Computed values

wurtzite InP (P6_3mc, No. 186), shear strain of +1.5% between the [11-20] and [0001] directions / Vashishta (force field) / min. optical phonon freq. at Γ (imag. as negative) 73.59 cm^-1
CaMg3Se4 (Cm), -1.2% uniaxial strain along [010] / r2SCAN+D3(BJ) / E_strain 0.480 meV atom⁻¹ / uniaxial tensile stress (negative in compression) -0.468 GPa
Sc2MoZn (P4/mmm) / r2SCAN+rVV10 / atomic volume 18.2 Å³ per atom
MgPtPdSi (Pmmm) / HSE12s+SOC / average DOS within approximately ±0.2 eV of the Fermi level 0.319 states/eV per atom / average vF 8.601 10⁵ m/s
HgSeTe4Zn4 (Cm, No. 8), -0.75% isotropic strain within the (001) plane / HSE06 (remark: without LO-TO splitting) / highest phonon wavenumber at q = 0 (without LO–TO splitting) 206 cm^-1
CaCdSi (F-43m, No. 216) / PBEsol / atomic volume 23.9 Å³ per atom
AlAsGaInP2 (C222_1, No. 20) / PBEsol (remark: doubtful) / static dielectric constant κ 13.2
BiK3O9Ta2 (P-3m1, No. 164) / evGW0@PBEsol / calculated smallest direct gap 3.677 eV
ordered AlAs0.5Sb0.5 (P-4m2, No. 115), +1.2% isotropic strain within the (001) plane / HSE06 (remark: without LO-TO splitting) / highest phonon wavenumber at q = 0 (without LO–TO splitting) 360 cm^-1
AsLiNi2P (Cmcm, No. 63) / LDA (remark: doubtful: it includes the strain energy of another functional's geometry) / ΔE_mix vs. I4/mmm LiNi2P2 and I4/mmm LiNi2As2 8.702 meV atom⁻¹
ordered Cd0.25Mg0.75O (Cmmm, No. 65) / vdW-DF-cx / formation enthalpy -2.43 eV per atom
CoCrSiTi (F-43m, No. 216) / PBEsol / ΘD (elastic) 552.8 K
Mo3Rh (Pm-3n, No. 223) / HSE06 / bulk elastic modulus 290 GPa
Ba3Hf2S7SeSr (P1, No. 1) / r²SCAN (remark: doubtful) / harmonic mean of the directional hole effective masses 2.008 m₀
KLiS (P4/nmm, No. 129), fixed RbLiS cell / WC (remark: doubtful) / harmonic mean of the directional hole effective masses 1.180 m₀
Al2CNSc4 (P-3m1, No. 164) / PET-MAD-S 1.6 (machine-learned potential) / formation enthalpy -0.91 eV per atom
AgAu3 (Cmmm, No. 65) / optB88-vdW / average DOS within approximately ±0.2 eV of the Fermi level 0.298 states/eV per atom / average vF 11.97 10⁵ m/s
Ni2SiSr (R-3m, No. 166) / r2SCAN+rVV10 / formation enthalpy -0.49 eV per atom
Cu3La6Ni (Amm2, No. 38), +0.5% axial strain in the [010] direction / r²SCAN / calculated electronic band gap 0.00 eV
PdSe2Br2Cl4 (P-1), at 4 GPa / HSE06+D3 / calculated electronic band gap 2.29 eV
FSSc (Pnma, No. 62) / AK13 / calculated electronic band gap 2.89 eV
Ce3NaRb2S6 (C2/m, No. 12) / PET-OMat-S (machine-learned potential) / bulk elastic modulus 35 GPa
Al2CuTi3 (Pm, No. 6) / r²SCAN / atomic volume 15.6 Å³ per atom
BaGaSi2Zn (I-4m2, No. 119) / vdW-DF3-opt1 (remark: doubtful: it includes the strain energy of another functional's geometry) / formation enthalpy -0.33 eV per atom
NaRuF6 (R-3) / SevenNet-l3i5 (machine-learned potential) (remark: doubtful: it relaxed to a cell whose proportions differ from the given one's by over 8%) / elastic constant C44 10.95 GPa / Poisson's ratio (Hill) 0.002 / longitudinal sound speed in the polycrystalline material 2.147 km s⁻¹ / transverse acoustic velocity vT in polycrystalline form 1.517 km s⁻¹ / ΘD (elastic) 190.2 K
FGa (Imma, No. 74) / rVV10 (remark: without LO-TO splitting) / highest phonon wavenumber at q = 0 (without LO–TO splitting) 334 cm^-1
Br6LiRu (R-3, No. 148) / SevenNet-l3i5 (machine-learned potential) (remark: not the ground state) / elastic constant C44 4.28 GPa / Poisson's ratio (Hill) 0.332 / longitudinal sound speed in the polycrystalline material 2.012 km s⁻¹ / transverse acoustic velocity vT in polycrystalline form 1.010 km s⁻¹ / ΘD (elastic) 110.5 K
Mg6O8Ti (Fm-3m, No. 225) / PBEsol / atomic volume 10.0 Å³ per atom
Pd6CuAu2Zn3 (Cmmm), at 20 GPa / r²SCAN / average DOS within approximately ±0.4 eV of the Fermi level 0.239 states/eV per atom
CGe4Si3 (P3m1, No. 156) / HSE12 / atomic volume 18.9 Å³ per atom
NiTaW (Ima2, No. 46) / EAM (force field) / atomic volume 14.7 Å³ per atom
ZnHgSnGeP4 (I-4) / SCAN / electron effective mass m* 0.06 m₀